La2Fe2O3S2 (I4/mmm), neutral La vacancy, La-rich / r²SCAN / formation energy E_f 8.39 eV
B2 MnNi, dilute-limit Cu incorporation / r²SCAN (remark: it replaces Ni) / heat of solution ΔH_sol at the solubility limit 0.14 eV / volume change 0.8 Å³ per solute atom
NASICON-type NaSn2(PO4)3 (R-3c) / r²SCAN with HSE06 band edges (remark: only lower bounds) / p-type limit of EF − EV 1.36 eV / depth of the n-type pinning level below EC 0.73 eV
PtS (platinum(II) sulfide) (P4_2/m), Li interstitial / r²SCAN with HSE06 band edges / ε(+1/0) − Ev 1.21 eV / Ec − ε(+1/0) 0.04 eV
alpha-strontium germanate / r²SCAN / nearest-neighbour Ge–O distance 1.71 angstrom / nearest-neighbour Sr–O distance 2.45 angstrom
ZnTaO3F (P-1), Li incorporated on the Zn sublattice / r²SCAN with HSE06 band edges (remark: further charges may be stable) / ε(0/−1) − Ev 1.23 eV / Ec − ε(0/−1) 4.74 eV
Cu2BeGeSe4 (I-42m), (101) surface, ending in half a plane of Be over Se / r²SCAN / surface relaxation Δz of the outer Be atoms (relative to the slab center, outward positive) -2.07 angstrom
LaCuSb2 (P4/nmm), (101) surface, ending in Sb over CuSb / r²SCAN+rVV10 / work function Φ 4.35 eV
BaMg2Sb2 (barium magnesium antimonide) (P-3m1), (0001) slab, top layer Mg, then Sb, from the bulk band edges / HSE / ionization potential 4.21 eV
zincblende gallium phosphide (F-43m), pair made of Mg incorporated on the Ga sublattice and the Ga vacancy / r²SCAN (remark: Mg_Ga–v_Ga can rearrange into a lower defect) / ε(−2/−3) − Ev 1.00 eV / ε(−3/−4) − Ev 1.46 eV
Zn2TeS (Cm), Cr incorporated on the Zn sublattice, Wyckoff site 2a, x = 0, y = 0, z = 0 / r²SCAN with HSE06 band edges / zero-phonon energy for hole capture at a centre of charge -1 1.50 eV / Franck–Condon shift for hole capture at charge -1 0.21 eV / mean phonon energy ħω for hole capture at q = -1 27 meV / lower limit of the Huang-Rhys parameter for hole capture at q = -1 7.7 / classical activation energy for non-radiative capture of a hole by the defect with charge -1 1.96 eV / emission peak energy for radiative hole capture in charge state -1 1.29 eV
alpha-alumina, pair made of Ge incorporated on the Al sublattice and Ge incorporated on the Al sublattice / HSE (remark: some electrons of Ge_Al–Ge_Al(-4) may be the host's own; some electrons of Ge_Al(-3) may be the host's own) / complex binding energy for Fermi energy at the conduction band edge (positive if bound) -1.11 eV